Computed values

When gaseous AsH2(SMe) is calculated with PBE0-D3(BJ), the As-H bond length (central atom to ligand) is 1.525 Å, the As-S bond length (central atom to ligand) is 2.226 Å, the q_IAO of the central As is 0.19 e and the QTAIM charge on the central As is 0.83 e.
When gaseous Fe(CO)3 (name: tricarbonyliron) is calculated with B2GP-PLYP-D3(BJ)//ωB97X-D3(BJ) (remark: not checked against measurements; spin-contaminated; a ground state's spin is unsure), the EA (adiabatic) is 1.48 eV.